crystal  symmetry  system  functional  remark  result
tetragonal ZrO₂  -  Y replacing Zr (YZr)  DFT-HSE06  the host's gap may be too narrow; not checked against measurements  transition level above valence band (+1/-1) 1.50 eV; transition level below conduction band (+1/-1) 4.20 eV
periclase (MgO)  -  Hg replacing Mg (HgMg), net spin 2 μB at charge +2 and 1 μB at charge +1  HISS  this method missed its lab check  transition level above valence band (+2/+1) 0.92 eV; transition level below conduction band (+2/+1) 6.89 eV
diamond cubic Si  Fd3̄m  substitutional Sb impurity adjacent to a substitutional Se impurity (SbSi–SeSi), in its lowest form at each charge  DD-r2SCAN  -  transition level above valence band (+1/0) 0.92 eV; pressure coefficient of the transition level's height above the valence band (+1/0) -6 meV/GPa; pressure coefficient of the transition level's depth below the conduction band (+1/0) -11 meV/GPa
antiferrodistortive TiSrO₃  -  Ir replacing Ti (IrTi), net spin 2 μB at charge +1 and 1 μB at charge 0  DFT-HSE06  depends on the cell's size; may include a distortion of the host itself  transition level above valence band (+1/0) 1.64 eV; transition level below conduction band (+1/0) 1.71 eV